Simulation summary

Pd5CdAs in P4/mmm, neutral cadmium self-interstitial, 28-atom host supercell, chemical potentials taken from the elemental phases
functional: PET-OMAD-S (machine-learned potential)
E_form: 0.85 eV

MgAl2O4 spinel in Fd-3m, neutral Mg vacancy, 28-atom cell, from the pure elements
functional: PBE
remark: doubtful: it includes the strain energy of another functional's geometry
E_form: 8.61 eV

LiAuO in Cmme, neutral Li vacancy, 24-atom cell, from the pure elements
functional: MACE-MPA-0 (machine-learned potential)
E_form: 2.62 eV

YSc3InN5 in Cm, neutral Sc vacancy (site 3 of 3), 30-atom cell, from the pure elements
functional: LDA
E_form: 9.58 eV

ScGe2NbO8 in I-4, neutral oxygen-site vacancy (site 1 of 2), 24-atom host supercell, chemical potentials taken from the elemental phases
functional: PBEsol
E_form: 3.76 eV

Na2Zn2O3 in P21/c, neutral oxygen-site vacancy (6-fold site), 28-atom host supercell, chemical potentials taken from the elemental phases
functional: PBEsol+D3(BJ)
remark: doubtful: it includes the strain energy of another functional's geometry
E_form: 4.38 eV

ZrWN2 in P-6m2, neutral nitrogen-site vacancy (next to 2 W and 3 Zr), 32-atom host supercell, chemical potentials taken from the elemental phases
functional: r2SCAN
remark: doubtful: it includes the strain energy of another functional's geometry
E_form: 1.58 eV

Be2YNbSi2 in P-3m1, neutral Si-on-Nb antisite, under +2% of biaxial strain in the (0001) plane (on the ordered crystal's own axes), 24-atom cell, from the pure elements
functional: r2SCAN
remark: doubtful: it includes the strain energy of another functional's geometry
E_form: 3.77 eV